Calculations on the (110) surface of Tl4ZrTe4 in C2/m (12.1 Å film) with r2SCAN+rVV10 yield an ionization potential of 4.71 eV.

With r2SCAN, we obtain for the (010) face of Ga2AlB2P5 in Cm, No. 8 (7.1 Å thick) an ionization potential of 5.63 eV.

Calculations on the (100) surface of SrIn2I4 in C2/m (6.1 Å film) with r2SCAN yield an ionization potential of 5.92 eV.

Calculations on a two-dimensional (2D) nanosheet of vanadium cadmium iodide VCdI4 in C2/m, No. 12 (1-layer) with r2SCAN+D3(BJ) yield an ionization potential of 5.43 eV.

Calculations on the (11-20) face of sodium lithium zinc telluride NaLiZnTe2 in P3m1, No. 156 (6.6 Å thick) with r2SCAN yield an ionization potential of 5.27 eV.

Calculations on a two-dimensional (2D) nanosheet of hafnium tin sulfide HfSnS4 in P2_1/m, No. 11 (1-layer) with HSE12 yield an ionization potential of 7.42 eV.

With r2SCAN+rVV10, we obtain for Br_Cl in a sheet of thallium(III) oxychloride (TlOCl) (sublattice concentration 1/8) (remark: doubtful) an ionization potential of 7.71 eV.

Calculations on Sb_Te in a sheet of Li2TeI6 (sublattice concentration 1/7) with HSE06 yield an ionization potential of 6.54 eV.